DFT results

| compound | space group | system | method | remark | result |
|---|---|---|---|---|---|
| In4Ga2P5As | Cm | Ge substituting for P (site 2 of 5), 1 in 15 | r2SCAN+D3(BJ) | - | energy of substitution 1.76 eV |
| Nb₆PtGa | I4/mmm, #139 | - | PET-MAD-S 1.6 (machine-learned potential) | - | K0 169 GPa |
| Sc₈GeAs₅ | I4̄, #82 | - | hybrid DFT (HSE06) | - | density of states within about 0.4 eV of the Fermi energy 0.769 states/eV per atom |
| ScPt₅Pd₂ | C2/m, #12 | Au_Pt defect (next to 8 Pt and 4 Sc), sublattice concentration 1/20 | DFT-PBEsol | - | density of states within about 0.4 eV of the Fermi energy 0.919 states/eV per atom |
| NbSnS₂Se₂ | P3̄m1, #164 | Sb_Sn defect, sublattice concentration 1/4 | r2SCAN+D3(BJ) | - | energy of substitution 1.26 eV |
| BaScAuTe₃ | P2₁/m, #11 | (001) face, t_film = 9.6 Å | rev-vdW-DF2 | - | electron affinity (EA) 4.13 eV |
| titanium arsenide | P2₁3, #198 | (001) face, t_film = 10.0 Å | DFT-PBEsol | - | work function Φ 4.23 eV |
| In5Ga3P5Sb3 | P1 | Ru substituting for Ga (site 2 of 3), 1 in 6 | DFT (r2SCAN) | - | a-axis length 4.206 Å; lattice constant b 7.323 Å; cell length c 14.48 Å; mean dopant-site bond length (CN = 4) 2.470 Å; volume change per atom -0.472 % |
| VNbO₄ | I4₁/a, #88 | - | PBEsol+U | - | maximum spin magnetic moment on a single atom 1.893 μ_B |
| Ni₃Sb | Pm3̄m, #221 | - | hybrid DFT (HSE06) | - | density of states within about 0.2 eV of the Fermi energy 0.550 states/eV per atom |
| ScSnTe | P4/nmm, #129 | (101) face, t_film = 11.1 Å | PET-MAD-S 1.6 (machine-learned potential) | - | surface energy per unit area 0.72 J m⁻² |
| HgZnSeTe | Pmn2₁, #31 | (100) face, t_film = 8.5 Å | hybrid DFT (HSE06) | doubtful: it includes the strain energy of another functional's geometry | surface energy per unit area 0.15 J m⁻² |